With r2SCAN+rVV10 with HSE06 band edges, we obtain for cobalt aluminate (111) on a magnesium titanate (01-12) substrate a valence band offset of CoAl2O4 with respect to MgTiO3 of 2.39 eV and a conduction band offset of CoAl2O4 with respect to MgTiO3 of 2.21 eV.
With r2SCAN+rVV10, we obtain for aluminum (100)/strontium orthovanadate (0001), fit 2 a minimum interfacial distance of 1.81 Å and an interface dipole barrier of 2.86 eV.
With r2SCAN+rVV10, we obtain for zirconium carbide (100)/copper monotelluride (001), fit 2 a W_sep of 0.502 J/m^2, a minimum interfacial distance of 3.22 Å and a Φ(ZrC) − Φ(CuTe) of -0.542 eV.
Calculations on the TiO2-ended cubic perovskite-structured barium titanate (001)/tin (100) interface with r2SCAN+rVV10 yield a vertical distance across the interface of 2.34 Å.